compound & symmetry & system & method & remark & result \\
\hline
monoclinic Ga$_{5}$BP$_{6}$ & Cm & - & DFT-PBEsol & - & ⟨d$_{NN}$⟩ (B site, 4-fold coordination) 2.029 angstrom \\
trigonal ScCu$_{2}$AlO$_{4}$ & P312 & - & PW91 & doubtful: it includes the strain energy of another functional's geometry & heat of formation -2.21 eV per atom \\
cubic potassium niobate (KNbO$_{3}$) & Pm$\bar{3}$m & biaxially strained by +3% in the (001) plane, cell otherwise fixed & PET-MAD-S 1.6+D3(BJ) (machine-learned potential) & - & energy difference ΔE with respect to the unstrained lattice 27.83 meV per atom; mean in-plane normal stress in the tension-positive convention 11.01 GPa \\
cubic Cs$_{2}$AgYCl$_{6}$ & Fm$\bar{3}$m & +1.5% strain applied along the [001] axis & HSE06@PBE & - & calculated minimum vertical band gap 5.872 eV \\
orthorhombic ordered Sn$_{0.5}$Ge$_{0.5}$ & Fmmm & - & DFT-PBE & - & lowest zone-center optical phonon frequency (negative if imaginary) 32.43 cm^-1 \\
rhombohedral Nb$_{5}$C$_{2}$N$_{3}$ & R$\bar{3}$m & -1.2% (0001) biaxial strain & SevenNet-l3i5 (machine-learned potential) & - & energy difference ΔE with respect to the unstrained lattice 3.748 meV per atom; mean in-plane normal stress in the tension-positive convention -4.525 GPa \\
KLi2F3 & Immm & at 4.5 GPa & HSE06+D3(BJ) & - & calculated minimum vertical band gap 9.374 eV \\
HfTi3VN5 & Cm & +1% biaxial strain in the (100) plane & GFN1-xTB (tight binding) & - & average volume per atom 8.9 Å³ per atom \\
monoclinic Ba$_{2}$VOF$_{6}$ & Cc & - & DFT-r2SCAN & - & calculated E$_{g}$ sampled on the k-grid (possibly larger than the full-zone gap, set to 0 when less than 0.1 eV) 0.89 eV \\
RuCo3Ni & R3m & - & PET-OMat-S (machine-learned potential) & - & incompressibility 198 GPa \\
GeBi$_{2}$Te$_{4}$ & - & free-standing 2D crystal & DFT-PBEsol & - & heat of formation -0.13 eV per atom \\
zeta-dimanganese nitride & Pbcn & -1.2% strain applied along the [001] axis & DFT-PBE & - & magnetic moment 1.34 Bohr magnetons per atom \\
monoclinic SrMg$_{2}$Al$_{2}$ & Cm & - & DFT-PBEsol & - & calculated band gap 0.00 eV \\
Sn2GeC & P3m1 & - & DFT-PBE & doubtful & DOS at the Fermi level 0.184 states/eV per atom; average electron speed at the Fermi level 3.742 10⁵ m/s \\
Sc3InGa2N6 & Cm & - & DFT-PBEsol & - & electron effective mass 0.46 mₑ \\
TiNi15Al4 & P4/mmm & -0.75% biaxial strain in the (110) plane & DFT-PBEsol & - & unit cell dimension a 3.528 angstrom; c lattice constant 17.43 angstrom; density 7.933 g cm⁻³; average distance from each atom to its closest neighbor 2.472 angstrom; minimum distance from Al to its nearest neighbors 2.465 angstrom; longest Al bond length in the first coordination shell 2.511 angstrom \\